Computed values

CrSn₂ (No. 180), (0001) surface plane, 12.4 Å thick layer by DFT (PBE) → net magnetic moment μ 1.0 μ_B/atom